Calculated properties

sX-LDA run on CdBaB2O5 (C2, no. 5), at the lattice parameters of BaMgB2O5 finished: theoretical band gap = 4.40 eV
r2SCAN+D3(BJ) run on Ag3ScY2O6 (C2/m, no. 12) finished: theoretical band gap = 2.74 eV
DFT-LDA run on NiNbHfSi3 (Amm2, no. 38) finished: theoretical band gap = 0.00 eV
rVV10 run on VOCl2Br (C2/m, no. 12), at the lattice parameters of TaOCl2Br finished: theoretical band gap = 0.90 eV
HSE06 hybrid DFT run on SiGe3O8 (P-4), -1.2% biaxial strain in the (001) plane finished: theoretical band gap = 6.17 eV
HSE06 hybrid DFT run on NbNi4Ga (C2/m), +1% biaxial strain in the (010) plane (remark: doubtful: it relaxed to a cell whose proportions differ from the given one's by over 8%) finished: theoretical band gap = 0.00 eV
AM05 run on Li2SrGeS2Se2 (C2, no. 5) finished: theoretical band gap = 1.53 eV
AM05 run on BiAuK2 (Cmcm, no. 63) finished: theoretical band gap = 0.95 eV